First-principles data

* amorphous SiO2 with 4.1 OH per nm², bis(1-dimethylamino-2-propoxo)copper adsorbed, 1.45 nm² cell: r²SCAN+rVV10 (remark: one patch of a glass that a learned potential made; the slab has a lower form) shortest O–H distance between the molecule and the surface (O in the molecule, H in the surface) 1.37 Å, net charge of the adsorbed molecule by Bader charge analysis 0.20 e